Simulation summary

formula  space group  case  theory  remark  result
diamond cubic Si  Fd-3m  Ga on Si's site next to interstitial Ni, in its lowest form at each charge  DFT-r2SCAN  -  relaxation volume (charge state -1, electron reservoir at the VBM) 6.0 Å3; Ω_rel for q = -1 with E_F at the conduction-band minimum 8.9 Å3; change in formation energy per unit tensile biaxial strain in the (001) plane for charge state -1 with the Fermi level at the valence band maximum -46 meV/%; minimum ∂E_form/∂ε over orientations, uniaxial tension along [110] with lateral relaxation, charge state -1, Fermi level at E_v -27 meV/%; max. dE_f/dε over orientations (uniaxial stress ∥ [110], tensile ε > 0, q = -1, E_F = E_VBM) -16 meV/%
monoclinic HfO2  -  S_O–N_O, lowest-energy structure taken separately for each charge  DD-r²SCAN  not checked against measurements  relaxation volume (charge state +1, electron reservoir at the VBM) 6.3 Å3; Ω_rel for q = +1 with E_F at the conduction-band minimum 7.6 Å3; change in formation energy per unit tensile biaxial strain in the (001) plane for charge state +1 with the Fermi level at the valence band maximum -254 meV/%; dE_f/dε (uniaxial stress ∥ [100], tensile ε > 0, q = +1, E_F = E_VBM) -32 meV/%